Computed values

crystal; symmetry; method; result
Nb4C3; #160; DFT (r2SCAN); dNN(Nb–C) 2.15 Å
FrTlO; C2/m; r2SCAN+rVV10; "dNN(Tl–O) 2.32 Å; dNN(Fr–O) 3.02 Å"
Ti2ZnIn; #123; DFT (r2SCAN); "dNN(Ti–Zn) 2.78 Å; smallest indium–indium separation d_min 2.89 Å"
C10H14GeN6O4; #15; r2SCAN+rVV10; "dNN(C–H) 1.08 Å; smallest nitrogen–nitrogen separation d_min 1.14 Å; dNN(C–O) 1.29 Å; dNN(Ge–O) 1.90 Å"
NiRhSn2; #164; DFT (r2SCAN); "dNN(Ni–Sn) 2.61 Å; dNN(Rh–Sn) 2.67 Å"
Ba2Mg6Si3; P-62m; DFT (r2SCAN); "dNN(Mg–Si) 2.68 Å; dNN(Ba–Mg) 3.50 Å"
Ag2CuPtO4; P2/m; r2SCAN+U; "dNN(Cu–O) 1.95 Å; dNN(Pt–O) 2.00 Å; dNN(Ag–O) 2.09 Å"
Y2CuZn5; #63; DFT (r2SCAN); "dNN(Cu–Zn) 2.42 Å; smallest zinc–zinc separation d_min 2.48 Å; dNN(Y–Zn) 2.99 Å"
LaSnS; P4/nmm; r2SCAN+rVV10; "smallest tin–tin separation d_min 2.91 Å; dNN(La–S) 2.93 Å"
KCuZrSe3; Cmcm; DFT (r2SCAN); "dNN(Cu–Se) 2.40 Å; dNN(Zr–Se) 2.72 Å; dNN(K–Se) 3.29 Å"
NbMo14Al; #65; DFT (r2SCAN); "smallest molybdenum–molybdenum separation d_min 2.69 Å; dNN(Mo–Al) 2.73 Å; dNN(Nb–Mo) 2.73 Å"
Ag3ZnGaAl; P21/m; DFT (r2SCAN); "dNN(Ag–Ga) 2.67 Å; dNN(Ag–Zn) 2.71 Å; dNN(Ga–Al) 2.76 Å"
Cu2AgAu2Ga2; #12; DFT (r2SCAN); "dNN(Cu–Ga) 2.56 Å; dNN(Au–Ga) 2.67 Å; dNN(Ag–Ga) 2.82 Å"
Gd2Fe17C3; #166; DFT (r2SCAN); "dNN(Fe–C) 1.89 Å; smallest iron–iron separation d_min 2.40 Å; dNN(Gd–C) 2.52 Å"
Ba4Zn4Al; #86; DFT (r2SCAN); "dNN(Zn–Al) 2.61 Å; dNN(Ba–Zn) 3.38 Å"
Sc8Ni2Al; #12; DFT (r2SCAN); "dNN(Sc–Ni) 2.55 Å; dNN(Sc–Al) 3.04 Å; smallest scandium–scandium separation d_min 3.09 Å"